Calculated properties

At the r2SCAN+D3(BJ)-ATM level, the (110) surface of MgO2 [Pa-3] (3.4 Å film) shows a surface energy γ of 1.69 J/m2.